DFT results

Within HSE06 on r2SCAN+rVV10 geometries, Sr-doped, O-deficient Pca2_1 Hf0.5Zr0.5O2 with Sr on 3.12% of cation sites and O vacancies on 1.56% (charge-compensating) plus 1.56% (uncompensated) of the O sites (stress-free, one quasi-random Zr16Hf15SrO62 cell, uniform polarization reversal through the tetragonal structure) (remark: not checked against measurements) is found to have an activation barrier for ferroelectric switching of 51.1 meV per formula unit. interstitial oxygen near the interfaces of a Hf0.5Zr0.5O2/SiO2 bilayer dielectric on Si(001) (0.1 Å into the Si from interface 4, the lower (001) face of Si against SiO2, bonded to 2 Si at charge 0, bonded to 2 Si at charge -2) was studied in HISS (remark: one site in one model; one charge is only metastable; the defect moves or rebonds away from this site; not converged with the cell's size; the same calculation in HSE06 missed its lab check), where its 0/-1 CTL with respect to the VBM of Si equals 2.45 eV. An O atom (bonded to 3 Si at 1.77 to 1.78 Å; 2.0 Å from the defect's centre; 5.9 Å into the amorphous SiO2 from the interface) at an O vacancy (charge +2; 5.7 Å into the amorphous SiO2 from the interface) in a stack of a-SiO2 on a-InGaZnO4 (model 2) was studied in HSE06 ΔSCF (remark: atoms' shifts narrowly missed their lab check; one small model of the interface; atoms move off their sites; includes this model's interface dipole), where its core-level shift (CLS) of O 1s from its mean binding energy inside the pristine (defect-free) amorphous InGaZnO4 equals 5.05 eV. Within r²SCAN, a defect pair of Fe replacing Ga and a N vacancy (Fe_Ga–V_N) in wurtzite GaN (P63mc) (net spin 5 μB at charge +3 and 4 μB at charge +2, in a metastable form at charge +3) (remark: one charge would lose its carrier to a band; such values missed their lab check) is found to have an effective harmonic phonon energy of the q = +3 potential energy curve in the +3/+2 configuration coordinate diagram of 20 meV, an energy released on relaxing charge state +2 from the equilibrium geometry of charge state +3 to its own of 0.42 eV, a S_HR in charge state +2, from the geometry of charge state +3 of 15 and an effective harmonic phonon energy of the q = +2 potential energy curve in the +3/+2 configuration coordinate diagram of 20 meV. Within rev-vdW-DF2, the TS geometry for migration of atomic nitrogen into Ru(10-11) (the most weakly bound atom of an adsorbed layer of 4.5 N atoms/nm² (3 per cell), with the others left on the surface, between its most stable site on the surface and that up to 2.15 Å deep) is found to have a maximal host-lattice displacement u_max produced jointly by all N atoms in the cell of 0.89 Å and a host-lattice strain energy per cell due to all N atoms of 1.71 eV. Within DD-PBE0 + transition-state theory with r2SCAN prefactors, chlorine interstitial (Cl_i) in amorphous Ga-Zn oxide with Ga:Zn = 2:1 (mean over sites) (remark: a learned potential made the glass; not checked against measurements; a lower hop is often missed; one hop doesn't show how mobile it is) is found to have a log10 of the lowest-barrier Cl jump rate, s⁻¹, charge state -1, T = 100 °C of -5.3, a log10 of the lowest-barrier Cl jump rate, s⁻¹, charge state -1, T = 250 °C of -0.2 and a log10 of the lowest-barrier Cl jump rate, s⁻¹, charge state -1, T = 400 °C of 2.6. An O atom (bonded to 4 In; 3.47 Å from the defect) at an O vacancy holding one H (charge +1; as H on metal; the missing O was bonded to 2 In and 2 Zn; nearest metals Zn at 1.7 Å, Zn at 1.8 Å, In at 2.5 Å, In at 2.7 Å and Zn at 3.6 Å) in amorphous indium gallium zinc oxide with an atomic ratio of In:Ga:Zn = 3:1:1 was studied in r²SCAN (remark: such values missed their lab check; a learned potential made the glass), where its oxygen-17 quadrupolar coupling C_Q equals 3.74 MHz and its η_Q equals 0.59. Within LDA on rescaled PBEsol geometries, the step along [1-10] on the (110) surface of WSi2 (C11b structure, unreconstructed, one layer high) (remark: not checked against measurements; not converged with the slab's thickness or the k-mesh; the unreconstructed terrace may be unstable against steps; not resolved from the numerical error) is found to have a step-step repulsion strength A (energy per length A/w² at step spacing w) of -763 meV Å. Within HSE, Fe replacing Y (Fe_Y) in cubic Y2O3 (on the 8a site with 6 O neighbours at a mean 2.28 Å) (remark: a charge may not be stable; the carriers may be the host's own; a further charge may be stable; this method missed its lab check) is found to have a minimum stable charge state of -2 e. Within RPBE//r2SCAN+rVV10, the reaction O-H* + O-Zr(OH)3* → (O)2Zr(OH)2* + H2O (condensation; following O-H* + ZrCl4 → O-ZrCl3* + HCl and then O-ZrCl3* + H2O → O-ZrCl2(OH)* + HCl and then O-ZrCl2(OH)* + H2O → O-ZrCl(OH)2* + HCl and then O-ZrCl(OH)2* + H2O → O-Zr(OH)3* + HCl; the grafted Zr is bonded to one O and one OH of the surface) on amorphous SiO2 surface with 4.1 OH groups per square nanometer (1.45 nm² cell) (remark: not checked against measurements; may be largely strain; one patch of a glass that a learned potential made) is found to have an E_a of 0.74 eV, a transition-state energy relative to the adsorbed products of 0.39 eV and an overall activation energy (maximum energy increase from any state to any later state, including desorption) of 0.74 eV. An O atom (of a hydroxyl; neighbours Ga at 2.12 Å (which has 4 O), In at 2.15 Å (6 O), In at 2.24 Å (6 O); H at 0.978 Å; 0.98 Å from the defect) at an O vacancy holding two H (charge +2; as one H on metal and a hydroxyl; the missing O was bonded to 2 In and 2 Ga; nearest metals Ga at 2.0 Å, In at 2.3 Å, Ga at 2.3 Å, In at 3.0 Å and In at 3.3 Å) in amorphous In-Ga oxide (In:Ga = 1:1) was studied in LAK ΔSCF on r2SCAN geometries (remark: a learned potential made the glass; without the cell's charged background, about 0.2 eV higher per unit of positive charge), where its O 1s XPS binding energy shift vs. the mean over O atoms in the defect-free film equals 1.32 eV. Within r2SCAN ΔSCF on r2SCAN+rVV10 geometries, a surface Co atom (bonded to 7 Si, and to Ru of the adsorbate; 0.7 Å below the adsorbate-free surface's top heavy atom) beside intact adsorbed RuO4 on uncovered (111) face of CoSi2 with a terminal silicon–cobalt–silicon trilayer (coverage 0.91 per nm²) (remark: its lab check passed, but had no case like this; partly dissociated, with a bond stretched by over 18%; may be in another magnetic state; its calibration, in a metal, may not carry over; at best metastable, as a reacted form is lower; a bond of the surface opens) is found to have a Co 2p3/2 binding energy (referenced to the Fermi level, calibrated to one measured line) of 777.98 eV. the second transition state in the aqueous cleavage of the Si-H bond of SiH-H on an edge of a ten-atom cage cut from silicon and capped with H, as on a (100) face (a cluster model of silicon) by HF2⁻ with NH4⁺ (3 further explicit waters, etchant at 1 mol/L, its parts already together, associative path; at this point: Si-H breaks and H transfer) was studied in ωB97M-V/SMD//B3LYP-D4, where its WBI(Si–H_leaving) equals 0.34, its IAO charge on the central Si atom equals 0.61 e and its IAO partial charge of the leaving hydrogen atom equals -0.28 e. Within r2SCAN+rVV10//rev-vdW-DF2, the elementary step H2* → 2 H* on the Al/Sc-terminated (111) surface of Al3Sc bearing 8.6 preadsorbed Cl per nm² (1.16 nm² cell) (remark: the same calculation in rev-vdW-DF2 missed its lab check on clean surfaces' barriers) is found to have a reaction barrier measured from the adsorbed reactant of 0.44 eV, a transition-state energy relative to the separately adsorbed products of 1.16 eV and a transition-state level on the energy profile, with the gas-phase reactant as zero of 0.39 eV. Within DD-PBE0, Cl on O's site in amorphous InGaZnO4 (cooled at 3 K/ps) (at an O site originally bonded to Ga at 1.84 Å, In at 2.06 Å, In at 2.12 Å) (remark: a learned potential made the glass; not checked against measurements; one site in one model) is found to have a Fermi level, counted upwards from the conduction band minimum, at which the ion takes two electrons and parts into a neutral O vacancy and a distant ion (charge +1) of -0.11 eV. Within HSE, O interstitial near the amorphous HfO2/amorphous Al2O3 interface (1.5 Å into the amorphous Al2O3 from interface 1, bonded to 2 O at charge +2, bonded to 2 Al + 1 Hf at charge -2) (remark: one site in one model; a metastable level; not converged with the cell's size; this method missed its lab check) is found to have a thermodynamic transition level ε(0/-1) relative to the valence band maximum of amorphous HfO2 of 2.76 eV, an energy from the 0/-1 transition level up to the amorphous HfO2 CBM of 2.79 eV, a thermodynamic transition level ε(0/-1) relative to the valence band maximum of amorphous Al2O3 of 2.85 eV, an energy from the 0/-1 transition level up to the amorphous Al2O3 CBM of 2.59 eV, a thermodynamic transition level ε(-1/-2) relative to the valence band maximum of amorphous HfO2 of 1.26 eV and an energy from the -1/-2 transition level up to the amorphous HfO2 CBM of 4.30 eV.